According to MACE-MPA-0+D3(BJ) (machine-learned potential), Ag1 Br2 I2 In1 (P2/m, #10) has a GH of 8.27 GPa, a Young's modulus E in the Hill approximation of 21.52 GPa and a Poisson's ratio νH in the Hill approximation of 0.301.